Computed values

Ta (Im-3m, no. 229), neutral C interstitial (C_i), 32-atom cell, from the pure elements / DFT (PBE) (remark: doubtful: it includes the strain energy of another functional's geometry) / ΔE_f -0.58 eV
(11-20) Al4AsGaP4 surface (R3m, no. 160), 5.8 Å film / SCAN / ionization energy 5.72 eV
rock-salt CsCl (Fm-3m), (001) surface, 10.3 Å film / DFT (PBEsol) / E_vac − E_CBM 1.10 eV
β-GaS, atomically thin sheet, 2 layers / PBE+D3(BJ) / mean distance to the closest neighbouring atom 2.342 Å / z_max − z_min of the atomic positions 12.36 Å / mean interlayer d-spacing 7.727 Å
CSi7 (R3, no. 146) / PET-OMat-S (machine-learned potential) / atomic volume 15.9 A^3/atom
(001) orthorhombic MnP surface, 11.7 Å film / DFT (LDA) (remark: doubtful: it includes the strain energy of another functional's geometry) / surface energy per unit area 2.48 J/m2
hexagonal BaO3Ti (P63/mmc, no. 194), neutral O monovacancy (V_O) (site 2 of 2), 30-atom cell / DFT (PBE) / mean outward NN displacement Δr around the defect 0.137 Å / greatest distance moved by any host atom 0.166 Å
(110) Al5NiPt2Ru2 surface (P4mm, no. 99), 8.7 Å film / DFT (PBEsol) / DOS near E_F (about ±0.2 eV) 0.479 states/eV per atom
(010) MoW surface (Cmmm, no. 65), 9.0 Å film / DFT (PBE) / mean distance to the closest neighbouring atom 2.679 Å / vertical distance between the film's topmost and bottommost nuclei 6.579 Å / shortest interatomic distance d_min 2.675 Å
(11-20) Al2AsGaSr surface (P3m1, no. 156), 8.5 Å film / DFT (r2SCAN) / mean distance to the closest neighbouring atom 2.647 Å / vertical distance between the film's topmost and bottommost nuclei 6.941 Å / shortest interatomic distance d_min 2.488 Å
Cl12Cs3In2Li2Rb (R3m, no. 160) / DFT (r2SCAN) / hole effective mass m_h* harmonically averaged over directions 1.675 m0 / mixing enthalpy with respect to R-3m Cs2LiInCl6 and R-3m Rb2LiInCl6 0.847 meV atom⁻¹
In4PSb3 (P-43m, no. 215) / DFT (PBE) / atomic volume 33.8 A^3/atom
SiO2 (C2221), (110) surface, 4.3 Å film / PBE0@PBE / ionization energy 10.13 eV; vs expt.: SiO2 (amorphous): ionisation energy 9.4 eV
CaB6 (Pm-3m), (110) surface, 5.8 Å film / DFT (LDA) (remark: doubtful) / vacuum work function 5.27 eV; vs expt.: CaB6 (Pm-3m): work function 2.86 eV (Richardson constant 2.6 A/cm2K2)
A15 SiV3 (Pm-3n, no. 223), neutral Si on the vanadium site (Si_V), 32-atom cell / DFT (PBEsol) / DOS near E_F (about ±0.4 eV) 0.973 states/eV per atom
GeSSb2Te3 (R3m, no. 160), atomically thin sheet, 1 layer / hybrid DFT (HSE06) (remark: doubtful) / E_vac − E_CBM 4.20 eV
GaInNSb (Cm, no. 8) / r2SCAN+rVV10+SOC (remark: doubtful) / DOS near E_F (about ±0.2 eV) 0.234 states/eV per atom
(100) Cd3Hg2Te5 surface (I-4m2, no. 119), 9.2 Å film / PBE+D4 / E_vac − E_CBM 3.87 eV
(001) B20 GeMn surface, 7.1 Å film / DFT (PBE) / surface energy per unit area 1.32 J/m2
(001) BiGaRu2 surface (P21, no. 4), 10.1 Å film / DFT (r2SCAN) (remark: doubtful: it includes the strain energy of another functional's geometry) / surface energy per unit area 0.82 J/m2
(110) CNa surface (I41/acd, no. 142), 7.1 Å film / DFT (PBEsol) / calculated E_g (direct) 3.337 eV
H4Li4Rh (I4/m, no. 87), Ir dopant on a Rh site (Ir_Rh), 1 in 4 / DFT (PBEsol) / substitution energy 0.10 eV
(100) IrNiSi2Ti2 surface (Pmn21, no. 31), 7.4 Å film / DFT (r2SCAN) / DOS near E_F (about ±0.2 eV) 0.722 states/eV per atom
ε-FeSi, P dopant on a Si site (P_Si), 6.25% P / DFT (PBEsol) / a 4.420 Å / average distance from the impurity site to the 13 nearest atoms 2.537 Å / per-atom volume change ΔV/V_0 -0.197 %
S4VW (Pmmn, no. 59) / rev-vdW-DF2 / DOS near E_F (about ±0.4 eV) 0.455 states/eV per atom
(100) D023 Al3Hf surface (I4/mmm, no. 139), 6.0 Å film / DFT (PBE) / DOS near E_F (about ±0.2 eV) 0.671 states/eV per atom
SeSn2Te (R-3m, no. 166), Bi dopant on a Sn site (Bi_Sn), 1 in 14 / DFT (r2SCAN) (remark: doubtful: it includes the strain energy of another functional's geometry) / substitution energy 0.79 eV
Al4GaIn2N8Sc (Cm, no. 8) / DFT (PBEsol) (remark: doubtful) / hole effective mass m_h* harmonically averaged over directions 0.703 m0
Hf3O8Zr (P-4m2, no. 115), neutral Zr monovacancy (V_Zr), 48-atom cell, from the pure elements / PET-OMat-S (machine-learned potential) / ΔE_f 15.91 eV
(11-20) AlO3Sc surface (R3c, no. 161), 5.0 Å film / DFT (LDA) / surface energy per unit area 1.66 J/m2
(010) AlAs2Ga2Sb surface (Imm2, no. 44), 18.8 Å film / CHGNet 0.3.0 (machine-learned potential) / surface energy per unit area 0.27 J/m2
D022 Al3V, Si dopant on an Al site (Si_Al) (site 2 of 2), 1 in 27 / DFT (PBE) / substitution energy 0.15 eV